Compound  Symmetry  Functional  Result
Hf2Ga  I4/mcm  GGA-PBE  modulus of rigidity 61 GPa; modulus of elasticity 156 GPa
FeCrBr4  Pc  r2SCAN+U+rVV10  E_f -0.9 eV atom⁻¹
AgTaCl7  P-1, no. 2  r2SCAN+rVV10  E_f -1.2 eV atom⁻¹
Ba(BF4)2  P422, no. 89  DD-r2SCANH with spin-orbit coupling  bandgap difference (lowest direct − fundamental, DD-r2SCANH) 0.02 eV